First-principles data

formula  symmetry  method  result
CrPSe₃  Fdd2, orthorhombic  GGA-PBE  magnetic moment per atom 0.60 μB per atom
NdAgAs2  Pnma  r2SCAN meta-GGA  enthalpy of formation -0.91 eV/atom
KHgCd  Pnma, orthorhombic  r2SCAN meta-GGA  enthalpy of formation -0.20 eV/atom
NaBiMn₂O₆  R3, rhombohedral  r2SCAN+rVV10  magnetic moment per atom 0.00 μB per atom
Na6Pt3H10  I4/mmm  HSE06 hybrid DFT  calculated energy gap 2.18 eV
RbCdZnSb₂  Cmme, orthorhombic  r2SCAN+rVV10  mass per unit volume 5.56 g/cm³; cohesive energy 2.20 eV/atom; electronic density of states at the Fermi level N(EF) 0.25 per eV per atom
RbAl₃TeO₈  R-3m, rhombohedral  r2SCAN+rVV10  B0 59 GPa
Mn4B3C  Pm  r2SCAN meta-GGA  enthalpy of formation -0.24 eV/atom